According to PBE0-D3(BJ)//ωB97X-D3(BJ), the gas-phase dissociative ionization e⁻ + SbH2(OSiMe3) → SbH2 + OSiMe3⁺ (rearranged) + 2 e⁻ (remark: not checked against measurements) has a 0 K thermochemical threshold energy of 9.30 eV.
At the level of a collision-limit estimate on CCSD(T)//PBE0-D3(BJ), the gas-phase reaction Cu(OAc) → Cu + OAc (remark: not checked against measurements; the program warned about an electronic state) shows a log10 of the upper-bound first-order rate constant (s⁻¹) in the high-pressure limit at 200 °C of -23.1, a log10 of the upper-bound first-order rate constant (s⁻¹) in the high-pressure limit at 300 °C of -16.3 and a log10 of the upper-bound first-order rate constant (s⁻¹) in the high-pressure limit at 400 °C of -11.4.
According to HSE06-D3(BJ)//r²SCAN+rVV10, the reaction O-H* + TiCl4 → O-TiCl3* + HCl (first ligand exchange) on hydroxylated monoclinic ZrO2(-111), with 2.3 terminal OH, 2.3 bridging OH and 2.3 H2O per nm² (1.33 nm² cell) (remark: other bonds change too) has a computed final-state band gap Eg of the thin slab (with surface states, without any gas-phase product) of 4.54 eV, an E_HOMO − E_vac of the slab after the reaction step with any gaseous product removed of -8.11 eV and a vacuum-aligned lowest empty level of the slab after reaction and purge of any gaseous product of -3.57 eV.
According to RPBE//r²SCAN+rVV10, the etch step *OH + *OH → *O + H2O(g) (H2O forming from OH and a neighbouring OH; once the site has reacted with 2 HF) on bare (110) surface of rutile SnO2 (1.29 nm² cell) (remark: not checked against measurements; a better way to the gas may need less; sensitive to the slab's thickness; the initial surface may have a lower form) has an overall activation barrier including desorption (largest uphill energy difference from any state to a later one) of 2.61 eV.
According to r²SCAN, an O atom (bonded to 1 Ga and 3 Zn; to 1 Ga and 2 Zn without the defect; 3.30 Å from the defect) at interstitial H (charge -1; as a hydroxyl; nearest metals Zn at 2.4 Å, Zn at 2.4 Å, Zn at 2.5 Å, Zn at 2.6 Å and Ga at 2.7 Å) in amorphous Ga-Zn oxide (Ga:Zn = 1:1) (remark: not checked against measurements; a learned potential made the glass; metals trap two of the electrons; includes a lasting rearrangement of the glass; without the cell's charged background, about 0.2 eV higher per unit of positive charge; with the core hole its sign may differ) has an initial-state O 1s binding energy relative to the average for oxygen in the defect-free film of -0.47 eV and an initial-state O 1s core-level binding energy shift relative to the same atom in the defect-free structure of -0.23 eV.
At the DFT-LDA level, (Sc_Mg)_2(V_Mg)_1 in rock-salt MgO, 16-f.u. cell (lowest arrangement found, stress-free, space group Fmm2, pseudocubic axes a ≤ b ≤ c) (remark: the same calculation in r2SCAN+rVV10 missed its lab check) shows an ω_soft (E ∥ a) of 407 cm-1, an ω_soft (E ∥ b) of 407 cm-1, an ω_soft (E ∥ c) of 307 cm-1, a relative contribution of the soft mode to the lattice dielectric constant along a of 0.14, a relative weight of the soft mode in the phonon part of the permittivity (E ∥ b) of 0.14 and a soft-mode share of the c-axis lattice permittivity of 0.12.
At the rev-vdW-DF2 level, RhCl3 adsorbed on Rh(111) already carrying 9.9 Si adatoms per square nanometre (1.01 nm² cell) (remark: this method missed its lab check on clean surfaces; a bond is so stretched that an adsorbate may be little more than its pieces; it may split as it lands) shows an adsorption energy E_ads (negative = bound) of -6.55 eV.
According to harmonic transition-state theory on rev-vdW-DF2, the reaction CuI* + Al* → AlI* + Cu* on Al-terminated θ-CuAl2(001) precovered with 15.7 Al per nm² (1.46 nm² cell) (remark: this method missed its lab check on clean surfaces' barriers; the surface itself rearranges; an adsorbed state may be short-lived; the barrier may be too low, as DFT didn't follow the whole path; DFT didn't follow the whole path) has a log₁₀(k_−1/s⁻¹), reverse step, per site with θ = 1 for each reacting adsorbate, T = 300 °C of 7.5.
At the r²SCAN level, an O atom (bonded to 3 Ga; 3.39 Å from the defect) at interstitial H (charge +1; as a hydroxyl; nearest metals Ga at 2.4 Å, Ga at 2.5 Å, In at 3.0 Å, Ga at 3.2 Å and Ga at 3.3 Å) in amorphous In-Ga oxide (In:Ga = 1:2) (remark: not checked against measurements; a learned potential made the glass; includes a lasting rearrangement of the glass; without the cell's charged background, about 0.2 eV higher per unit of positive charge; with the core hole its sign may differ) shows an initial-state O 1s binding energy relative to the average for oxygen in the defect-free film of 0.23 eV and an initial-state O 1s core-level binding energy shift relative to the same atom in the defect-free structure of 0.02 eV.
According to r²SCAN+rVV10, the reaction GaCl3(g) + NH2* → NH(GaCl2)* + HCl(g) (exchange with a surface group; the two bonds swap partners) at a surface Ga atom on otherwise clean GaN(10-10) surface (a neighbouring N bears H, 1.32 nm² cell) (remark: not checked against measurements; other bonds change too; the saddle covers only part of the step) has an overall barrier height, largest energy difference between any state and a later, higher one, counting desorption of 3.28 eV.
At the PBEsol on HSE06 geometries level, a vanadium-on-titanium substitution in anatase (titanium dioxide) (charge -1, spin 1, about C2v symmetry, nucleus: O with 2 Ti at 1.88 to 1.95 Å and 1 V at 1.97 Å, 1.97 Å from the atom with the most spin, mean of 2 alike) shows a ¹⁷O isotropic hyperfine coupling constant of 3.83 MHz, a ¹⁷O dipolar hyperfine coupling T (A∥ = a_iso + 2T) of -0.17 MHz and a ∫(ρ↑ − ρ↓) dV over the atom's Voronoi cell of -0.005 electrons.
At the DFT-LDA level, wz-AlN with Zr and compensating vacancies on 6.25% and 2.08% of the cation lattice sites, respectively ((0001) film at -3% biaxial strain, one quasi-random Al44Zr3N48 cell, lowest unconstrained path found for polarization reversal in 48 formula units) (remark: not checked against measurements) shows a polarization reversal barrier of 75.4 meV per formula unit.
According to G0W0@ωB97X-D3(BJ)//ωB97X-D3(BJ), gaseous MoCpMe2 (name: (cyclopentadienyl)dimethylmolybdenum) (remark: not checked against measurements; a ground state's spin is unsure) has a binding energy of occupied level 7, counted from the highest, with levels of like energy grouped of 9.7 eV, a binding energy of occupied level 8, counted from the highest, with levels of like energy grouped of 9.8 eV, a binding energy of occupied level 9, counted from the highest, with levels of like energy grouped of 10.1 eV, a binding energy of occupied level 10, counted from the highest, with levels of like energy grouped of 10.6 eV, a binding energy of occupied level 11, counted from the highest, with levels of like energy grouped of 12.6 eV and a binding energy of occupied level 12, counted from the highest, with levels of like energy grouped of 13.0 eV.
According to B3LYP-D4/C-PCM, the first transition state in the aqueous cleavage of the Ge-O bond of Ge(GeH3)2(OH)-OGeH3 (a cluster model of germanium's native oxide) by acid hydrolysis with H3O⁺ (3 further explicit waters, etchant at 1 mol/L, associative path; at this point: Ge-O forms) has a r(Ge–O_leaving) of 1.910 Å, an imaginary frequency magnitude of 103 cm-1, a length of the partially formed Ge-O bond of 3.081 Å and an angle θ between the incipient bond and the bond to the leaving group (LG) of 158 degrees.
According to transition-state theory on HSE06-D3(BJ)//r²SCAN+rVV10 with a CCSD(T) cluster correction, the reaction O-AlMe(OiPr)* + H2O → O-AlMe(OH)* + iPrOH (co-reactant's ligand exchange; following O-H* + AlMe2(OiPr) → O-AlMe(OiPr)* + CH4; the grafted Al is bonded to one O and one OH of the surface) on (101) face of α-cristobalite (SiO2) bearing 4.9 single silanols (≡Si–OH) per square nanometre (1.63 nm² cell) (remark: r2SCAN+rVV10 missed its lab check on barriers; the products lie above the transition state) has a base-10 logarithm of the forward reaction rate constant (s⁻¹) from the adsorbed complex at 100 °C of 7.6, a base-10 logarithm of the forward reaction rate constant (s⁻¹) from the adsorbed complex at 200 °C of 8.5, a base-10 logarithm of the forward reaction rate constant (s⁻¹) from the adsorbed complex at 300 °C of 9.1 and a base-10 logarithm of the forward reaction rate constant (s⁻¹) from the adsorbed complex at 400 °C of 9.4.
At the r²SCAN level, an H atom (of a hydroxyl; nearest O at 0.977 and 1.97 Å; its O has Zn at 2.01 Å (which has 4 O), In at 2.24 Å (4 O)) at interstitial H (charge -1; as a hydroxyl; nearest metals Zn at 2.5 Å, In at 2.7 Å, Zn at 2.7 Å, Zn at 2.8 Å and In at 3.1 Å) in amorphous indium gallium zinc oxide with an atomic ratio of In:Ga:Zn = 2:1:3 (remark: such values missed their lab check, which had only other elements; a learned potential made the glass; metals trap two of the electrons, and in HSE06 such forms are almost never as stable as charge +1; includes a lasting rearrangement of the glass) shows a ²H QCC (C_Q) of 0.260 MHz and an EFG asymmetry parameter η of 0.02.
At the HSE level, the point defect Y_Ge in alpha-quartz germanium dioxide (charge 0, spin 1/2, about C1 symmetry, nucleus: Ge with 4 O at 1.73 to 1.81 Å, 1.81 Å from the atom with the most spin) (remark: a lower, rearranged state exists) shows an e²qQ/h of ⁷³Ge of -19.7 MHz, an EFG asymmetry parameter η of 0.67, a ∫(ρ↑ − ρ↓) dV over the atom's Voronoi cell of -0.008 electrons, a s-orbital spin population in the atom's PAW sphere of -0.006 electrons, a p contribution to the site's PAW-sphere spin magnetisation of -0.014 electrons and a d contribution to the site's PAW-sphere spin magnetisation of 0.005 electrons.
At the r²SCAN level, a Zn atom (bonded to 4 O; 3.86 Å from the defect) at interstitial H (charge +1; as a hydroxyl; nearest metals In at 2.6 Å, In at 2.7 Å, In at 2.8 Å, In at 2.9 Å and Ga at 3.1 Å) in amorphous indium gallium zinc oxide with an atomic ratio of In:Ga:Zn = 4:2:3 (remark: not checked against measurements; a learned potential made the glass; without the cell's charged background, about 0.2 eV higher per unit of positive charge; with the core hole its sign may differ) shows an initial-state Zn 1s binding energy relative to the average for zinc in the defect-free film of -0.17 eV and an initial-state Zn 1s core-level binding energy shift relative to the same atom in the defect-free structure of 0.07 eV.
According to HSE06 on r²SCAN geometries, an H atom (of a hydroxyl; nearest O at 0.974 and 1.90 Å; its O has Ga at 1.96 Å (which has 5 O), In at 2.21 Å (5 O), In at 2.46 Å (6 O)) at an O vacancy holding two H (charge +2; as one H on metal and a hydroxyl; the missing O was bonded to 2 In and 2 Ga; nearest metals Ga at 1.7 Å, In at 2.3 Å, In at 2.4 Å, Ga at 2.6 Å and In at 3.5 Å) in amorphous indium gallium zinc oxide with an atomic ratio of In:Ga:Zn = 3:2:1 (remark: such values missed their lab check, which had only other elements; a learned potential made the glass) has a ²H QCC (C_Q) of 0.268 MHz and an EFG asymmetry parameter η of 0.09.
According to RPBE on r²SCAN geometries, Nb impurity in zirconium diboride (space group No. 191) (rich limits set by the pure elements or spontaneous vacancies, ignoring other compounds) (remark: the same calculation in r2SCAN missed its lab check; may not be converged with the cell's size; this route is in doubt) has an activation energy for Zr-vacancy-mediated diffusion at equilibrium under Zr-rich conditions, referenced to the most stable site of 11.18 eV and an equilibrium Ea for Zr-vacancy-assisted diffusion from the ground-state site, B-rich of 8.20 eV.
At the TASK level, interstitial O near the interface of amorphous SiO2 on amorphous InGaZnO4 (model 2) (1.1 Å into the amorphous SiO2 from interface 2, bonded to 1 In + 1 O at charge +1, bonded to 3 In at charge -2) (remark: one site in one model; the glass itself may hold the carrier; includes a wider rearrangement of the stack; the defect moves or rebonds away from this site; the same calculation in HSE06 missed its lab check) shows a 0/-2 trap level above the valence band edge of amorphous InGaZnO4 of 0.56 eV.
According to r²SCAN, a Ga atom (bonded to 4 O; to 5 O without the defect; 2.67 Å from the defect) at interstitial H (charge +1; as a hydroxyl; nearest metals Ga at 2.3 Å, Ga at 2.4 Å, Ga at 2.7 Å, Ga at 2.7 Å and Ga at 3.0 Å) in non-crystalline Ga2O3 (remark: not checked against measurements; a learned potential made the glass; without the cell's charged background, about 0.2 eV higher per unit of positive charge; with the core hole its sign may differ) has an initial-state Ga 1s binding energy relative to the average for gallium in the defect-free film of 0.17 eV and an initial-state Ga 1s core-level binding energy shift relative to the same atom in the defect-free structure of 0.20 eV.
According to r²SCAN+rVV10, yttrium-doped tetragonal Hf0.25Zr0.75O2 (space group P42/nmc) with Y on 6.25% of its cation sites and compensating vacancies on 1.56% of its O sites (stress-free, one quasi-random Zr23Hf7Y2O63 cell) has an effective coordination number of O of 3.4 and a mean bond length around O of 2.163 Å.
According to LAK on r²SCAN geometries, an In atom (bonded to 5 O; 2.70 Å from the defect) at an O vacancy with one H 2.3 Å away (charge -1; as H on metal; the missing O was bonded to 1 In and 2 Zn; the metals nearest to the vacant site are Zn at 1.5 Å, Zn at 1.6 Å, In at 1.8 Å, In at 3.0 Å and In at 3.7 Å) in amorphous InZnO_x (In/Zn = 5/1) (remark: such values missed their lab check, which had only other elements; a learned potential made the glass; it may ionize in a larger cell; metals trap two of the electrons, and in HSE06 such forms are almost never as stable as charge +1) has a nuclear quadrupole interaction constant C_Q(¹¹⁵In) of 223 MHz.